Calculated properties

GaInAsSb [R3m] | LAK | density of states within about 0.2 eV of the Fermi energy: 0.073 states/eV per atom
NiAs-type NiBi [P63/mmc], -1% uniaxial strain along [0001] | r2SCAN+SOC | density of states within about 0.2 eV of the Fermi energy: 0.666 states/eV per atom | average Fermi velocity: 5.353 10⁵ m/s | total energy per atom referenced to zero strain: 0.505 meV atom⁻¹ | σ_uniaxial (tensile > 0): -0.852 GPa
InAl3C3 [P-6m2], +1% uniaxial strain along [0001] | PBE+D3+SOC | density of states within about 0.2 eV of the Fermi energy: 0.268 states/eV per atom
alpha′-Ag3In [Pm-3m], +1% biaxial strain in the (110) plane | revTPSS | density of states within about 0.2 eV of the Fermi energy: 0.287 states/eV per atom | average Fermi velocity: 12.40 10⁵ m/s | total energy per atom referenced to zero strain: 1.940 meV atom⁻¹ | direction-averaged in-plane stress σ_ip (positive for tension): 1.850 GPa
C15 Mo₂Zr, uniaxial [110] strain of +1.6%, laterally clamped | LDA | density of states within about 0.2 eV of the Fermi energy: 0.571 states/eV per atom
MnCr2CoGe2 [P3m1] | vdW-DF-cx (remark: not the ground state) | density of states within about 0.2 eV of the Fermi energy: 0.881 states/eV per atom | spin polarization ratio near the Fermi energy: 15.43 % | largest single-site spin moment (m_max): 2.187 μB
ZnCuMn₂ [P4/mmm] | PBE (remark: not the ground state) | density of states within about 0.2 eV of the Fermi energy: 0.929 states/eV per atom | average Fermi velocity: 2.668 10⁵ m/s | spin polarization ratio near the Fermi energy: -60.30 % | largest single-site spin moment (m_max): 3.218 μB
Co₆MoNb [P4/mmm] | TPSS | density of states within about 0.2 eV of the Fermi energy: 0.666 states/eV per atom | spin polarization ratio near the Fermi energy: -1.48 % | largest single-site spin moment (m_max): 0.485 μB
PtPb4 [P4/nbm], -0.75% biaxial strain in the (100) plane | SCAN | density of states within about 0.2 eV of the Fermi energy: 0.448 states/eV per atom
V6FeNi [Pm-3] | r2SCAN | density of states within about 0.2 eV of the Fermi energy: 0.762 states/eV per atom
AlWN₂ [P3m1], +2.4% biaxial strain in (0001), no Poisson relaxation | r2SCAN | density of states within about 0.2 eV of the Fermi energy: 0.686 states/eV per atom | average Fermi velocity: 2.294 10⁵ m/s | total energy per atom referenced to zero strain: 21.04 meV atom⁻¹ | direction-averaged in-plane stress σ_ip (positive for tension): 12.30 GPa
MnS [P6₃mc], under 2 GPa pressure | PBE (remark: doubtful) | density of states within about 0.2 eV of the Fermi energy: 0.785 states/eV per atom | average Fermi velocity: 2.395 10⁵ m/s | enthalpy difference with respect to the NiAs-type structure: 170.0 meV atom⁻¹